Simulation summary

Task: estimate the result of a mean-field microkinetic model on RPBE//rev-vdW-DF2 (worse than guessing on published processes) for thermal ALD of Cu on Cu(111) from [CuI]3, then AlH3(N(CH3)3) (doses: 10 Pa for 2 s then 100 Pa for 10 s, with 5 s purges) (remark: this model missed its lab check; growth may be false or begin too cold, as the functionals may put it too far downhill; unlimited, CVD-like growth from an endless supply of gas, off the film's composition; the co-reactant alone keeps depositing its own metal).
Answer: net growth per cycle of copper at a deposition temperature of 100 °C 90 atoms/nm², net growth per cycle of copper at a deposition temperature of 200 °C 90 atoms/nm², net growth per cycle of copper at a deposition temperature of 300 °C 90 atoms/nm² and net growth per cycle of copper at a deposition temperature of 400 °C 92 atoms/nm²

Q: What does DD-RSH-CAM give for W_i in B-Nb2O5 [C2/c] (remark: a lower state may be missing; an unsure finite-size correction; the guest may have taken a host atom's site; this method missed its lab check on levels)?
A: The zero-phonon transition energy for hole capture by the q = +5 defect is 3.12 eV, the d_FC (hole capture, initial charge state +5) is 1.36 eV, the average phonon energy for hole capture in charge state +5 is 83 meV, the lower bound on the Huang–Rhys factor S for hole capture in charge state +5 is 16.4, the classical barrier for nonradiative hole capture in charge state +5 is 0.57 eV and the emission maximum assuming radiative hole capture by a center of charge +5 is 1.76 eV.

Task: estimate the r²SCAN on HSE06 geometries result for the (Be_B–H_i) defect complex in BN [F-43m] (charge -1, spin 1/2, about C3v symmetry, nucleus: N with 4 B at 1.56 to 1.58 Å, 3.09 Å from the atom with the most spin, mean of 3 alike) (remark: this charge is never the stable one).
Answer: ¹⁴N nuclear quadrupole coupling constant -0.06 MHz and spin density integrated over the atom's Voronoi cell 0.004 electrons

Q: What does r²SCAN+rVV10 with PBEsol's Born charges and ε∞ give for anatase-phase TiO2 in which 1 Ga and 1 V replace Ti atoms in a cell of 16 formula units (most stable of the configurations tested, unstressed P1 structure, axes as in ideal anatase with a ≤ b, single-domain constant-strain values at 0 K) (remark: this method missed its lab check; the cell is polar, so this may be a frozen ferroelectric's response)?
A: The orientationally averaged static dielectric constant is 44.1, the static dielectric constant ε_0 in the a direction is 53.1, the total (electronic + ionic) dielectric constant along b is 47.9 and the total (ionic + electronic) dielectric constant in the c direction is 31.2.

Q: What does r2SCAN give for an N vacancy with added F near the interface of Si3N4 on the polar faces of GaN (3.9 Å into the GaN from its (0001) gallium-face interface with Si3N4 (interface 1)) (remark: one site in one model; not checked against measurements)?
A: The F dissociation energy to an interstitial site 4.9 Å into GaN, E_F at E_V of GaN (positive if bound) is 5.83 eV, the binding energy (positive if bound) relative to interstitial F 4.9 Å into the GaN, Fermi level at mid-gap of GaN is 4.38 eV and the energy to release F into an interstitial site 4.9 Å into GaN, Fermi level at the GaN conduction-band minimum is 2.65 eV.

Q: What does r²SCAN+rVV10 give for the band of the symmetric C-H stretch of CH3 bonded to O (one mode per cell) at the reacting site before the step OMe* → O* + CH3* (earlier: OMe is adsorbed alone) on uncovered (111) face of rhodium (A_cell = 1.0 nm²)?
A: The ⟨d⟩ of the stretching bonds is 1.093 Å and the Cartesian harmonic force constant k coupling the two atoms along their bond is 29.8 eV/Å².

Task: estimate the r2SCAN result for HfO2 in the polar orthorhombic Pca2_1 structure with N substituted on 3.12% and H on 3.12% of the anion sites (no applied stress, Hf32O60N2H2 model cell, single-domain crystal, axis convention: 1 the longest axis, 3 parallel to P on the fluorite-referenced branch) (remark: not checked against measurements).
Answer: elastic constant C44 91 GPa, elastic constant C55 90 GPa and elastic constant C66 130 GPa

Q: What does PBEsol on HSE06 geometries give for Ta on Ge's site in diamond-cubic Ge [Fd-3m] (at the measured lattice, charge -1, spin 1, about Td symmetry, nucleus: Ge with 3 Ge at 2.44 Å and 1 Ta at 2.52 Å, 2.52 Å from the atom with the most spin, mean of 4 alike)?
A: The spin density integrated over the atom's Voronoi cell is 0.060 electrons.

Q: What does HSE06 give for vanadium (V, which isn't a vacancy) on Hf's site in monoclinic HfO2 [P21/c] (charge -2, spin 3/2, about C1 symmetry)?
A: The spin population summed over all Hf atoms is 0.05 electrons, the spin population summed over all O atoms is 0.25 electrons and the spin population summed over all V atoms is 2.70 electrons.

Task: estimate the HSE06 result for a vanadium-for-gallium substitution in monoclinic Ga2O3 (6-fold O-coordinated Ga site, mean distance 2.00 Å, total magnetic moment 0 μB for q = +2 and 1 μB for q = +1, metastable configuration for q = +2) (remark: such values missed their lab check).
Answer: FWHM at 0 K of the luminescence from electron capture by a centre of charge +2 0.55 eV

Q: What does optB86b-vdW give for a van der Waals bilayer of MoSSe in AbA BcB registry with the S sides of its two S-Mo-Se layers facing each other (in-plane lattice strained +2% along both axes, site letters run upward, cations lowercase and anions uppercase) (remark: not checked against measurements)?
A: The VBM relative to the vacuum level above is -4.766 eV and the conduction band minimum relative to the top vacuum level is -4.172 eV.

Task: estimate the r²SCAN+rVV10 result for SrTiO3 in the perovskite structure with 2 Ba and 2 Zr substituting for Sr and Ti, respectively, per 8 f.u. (quasi-random site occupation (one cell), zero-stress geometry) (remark: not checked against measurements).
Answer: formation energy relative to 0.75 perovskite SrTiO3 + 0.25 perovskite BaZrO3 129.9 meV per formula unit

Task: estimate the r2SCAN result for Zr_Y in bixbyite Y2O3 (6-fold O-coordinated Y site, mean distance 2.28 Å, total magnetic moment 1 μB for q = 0 and 0 μB for q = -1, metastable configuration for q = -1) (remark: such energies were too low in their lab check).
Answer: E_opt (vertical), electron photoionization to the conduction band from charge -1 0.97 eV

Q: What does r²SCAN ΔSCF on r²SCAN+rVV10 geometries give for a Cl atom (bonded to Mo; Cl-Mo 2.31 Å) of intact adsorbed MoO2Cl2 on AlN(10-10), with one NH2 on each top Al and one H on each top N (coverage 1.08 per nm²) (remark: not checked against measurements)?
A: The Cl 2p3/2 binding energy shift relative to Cl bonded to Mo in gas-phase MoO2Cl2 is -3.88 eV, the initial-state contribution to the Cl 2p3/2 core-level shift relative to Cl bonded to Mo in gas-phase MoO2Cl2 is -2.68 eV and the final-state relaxation contribution to the Cl 2p3/2 chemical shift from chlorine bonded to molybdenum in the free MoO2Cl2 molecule is -1.20 eV.

Task: estimate the ωB97M-V/C-PCM//B3LYP-D4 result for the breaking of the Hf-O bond by HF(aq) in hafnium silicate modeled as the cluster HfF3-OSi(OH)3 (1 M etchant, 3 more waters treated explicitly, bond from the metal to the incoming group forms first) (remark: this method missed its lab check; the metal has fewer neighbors than in many solids, so may react far more easily than its film; the metal may hold too few waters; ωB97M-V's barriers on metals are below measured ones; forms with a further bridge, which can be much lower, were left out).
Answer: Gibbs free energy barrier at 25 °C (largest rise from the reactants or any preceding minimum) 23.6 kJ/mol and common logarithm of the transition-state theory (TST) rate per bond per second in 1 molar etchant at 25 °C 8.7

Task: estimate the PBEsol on HSE06 geometries result for an O vacancy (charge +2; 0.8 Å into the β-Ga2O3 from the interface; nearest its centre are O at 1.9 Å, Ga at 2.2 Å and Ga at 2.3 Å) in a stack of amorphous Al2O3 on the (-201) surface of β-Ga2O3 (remark: atoms' shifts narrowly missed their lab check; one small model of the interface; the glass has partly ordered; includes a wider rearrangement of the stack).
Answer: defect-induced initial-state O 1s core-level shift for one atom 1.9 Å from the defect center 0.65 eV, defect-induced initial-state Ga 2p core-level shift for one atom 2.2 Å from the defect center 0.90 eV, defect-induced initial-state Ga 2p core-level shift for one atom 2.3 Å from the defect center 0.47 eV, defect-induced initial-state Ga 2p core-level shift for one atom 2.4 Å from the defect center 0.74 eV, defect-induced initial-state O 1s core-level shift for one atom 2.6 Å from the defect center 0.77 eV and initial-state O 1s core-level shift (CLS) in binding energy due to the defect for a single atom at 2.8 Å from its centre (lower in value of 2 inequivalent sites there) 0.59 eV

Q: What does HSE06 give for interstitial Pt in alpha-Al2O3 [R-3c] (charge +1, spin 1/2, about C1 symmetry, nucleus: O with 4 Al at 1.86 to 1.99 Å, 2.48 Å from the atom with the most spin)?
A: The N_p↑ − N_p↓ in the atom's PAW sphere is -0.007 electrons.

Task: estimate the HSE06 (relaxed in HSE06) result for H at an interstitial site in amorphous In-Sn-Zn oxide (In:Sn:Zn = 1:1:1 at. ratio) (structure 3, 150 atoms per cell) (remark: a learned potential made the glass; not checked against measurements; the RPA puts such levels lower in energy).
Answer: (+1/-1) CTL below the CBM (minimum-energy site for each charge, hydridic H only at -1) -1.09 eV and +1/-1 transition level depth below the conduction band edge, from the global-minimum site of each charge state -0.37 eV

Q: What does r2SCAN give for interstitially incorporated Zn in amorphous La2Si2O7 (charge +1, Fermi level at the gap centre, ⟨lowest-energy site⟩ averaged over the simulation cells) (remark: not checked against measurements; a learned potential made the glass; charge or spin leaves the guest in some cells)?
A: The solution energy with respect to elemental bulk Zn is 0.84 eV and the formation energy with μ_Zn set to the energy of an isolated Zn atom is -0.63 eV.

Task: estimate the harmonic transition-state theory on optB88-vdW//rev-vdW-DF2 result for the reaction SiHCl3* → SiCl3* + H* on Si-terminated NbSi2(10-12) precovered with 3.9 CH3O per nm² (1.53 nm² cell) (remark: the same calculation in rev-vdW-DF2 missed its lab check on clean surfaces' barriers; it may split as it lands; the saddle is mainly another motion than the bond's breaking; may be too fast, as any rise to the separated fragments isn't counted).
Answer: log10 of the forward rate coefficient in s⁻¹ at 200 °C 9.1, log10 of the forward rate coefficient in s⁻¹ at 300 °C 9.6 and log10 of the forward rate coefficient in s⁻¹ at 400 °C 9.9

Q: What does r²SCAN ΔSCF give for Ni_Ti in rutile TiO2 [P42/mnm] (charge 0, atom: O with 1 Ni at 1.89 Å and 2 Ti at 1.93 to 2.00 Å, 1.9 Å from the defect) (remark: such values missed their lab check; metastable, as the same atoms form a lower defect; the ground state's spin is unsure)?
A: The ΔBE(O 1s) vs. defect-free bulk is 0.04 eV, the O 1s initial-state CLS vs. defect-free bulk is 0.37 eV and the core-hole screening component of the oxygen 1s XPS chemical shift vs. the defect-free crystal is -0.33 eV.

Task: estimate the r²SCAN+rVV10 result for a freestanding (111)-oriented ZrO2 thin film 5 cation layers thick, cut from the ferroelectric orthorhombic Pca2_1 phase (polar along c, peroxide formed by adding 1 O to each face of the 46 Å² cell) (remark: not checked against measurements; includes the effect of the field from its faces' net charge; it may have no barrier to the lower form; only metastable).
Answer: reaction energy per O added to the bare film as a peroxide from O2 (negative if favourable) 0.093 eV and E − E_min (E_min: lowest energy found for this film) 21 meV per cation

Task: estimate the r2SCAN result for a Ga atom (neighbours O at 1.87, 1.92 and 1.93 Å; H at 1.56 Å; nearest metal Ga at 3.04 Å; 1.56 Å from the defect) at an O vacancy with one H 2.9 Å away (charge -1; as H on metal; the missing O was bonded to 3 Ga; the metals nearest to the vacant site are Ga at 1.6 Å, Ga at 1.6 Å, Ga at 2.1 Å, Ga at 3.4 Å and Ga at 3.4 Å) in amorphous oxide of Ga and Zn in the atomic ratio 5:1 (remark: such values missed their lab check; a learned potential made the glass; metals trap two of the electrons).
Answer: ⁷¹Ga quadrupolar coupling constant C_Q -28.6 MHz and EFG tensor asymmetry 0.57

Q: What does binary-encounter-Bethe (BEB) theory on Hartree-Fock orbitals with an ωB97M-V threshold give for gaseous GeF(hmds) (name: (bis(trimethylsilyl)amido)fluorogermanium) (remark: not checked against measurements)?
A: The σ_ion (total, electron impact, 70 eV) is 28.6 Å², the σ_ion (total, electron impact, 100 eV) is 27.8 Å², the σ_ion (total, electron impact, 200 eV) is 22.0 Å², the σ_ion (total, electron impact, 500 eV) is 12.8 Å² and the σ_ion (total, electron impact, 1000 eV) is 7.76 Å².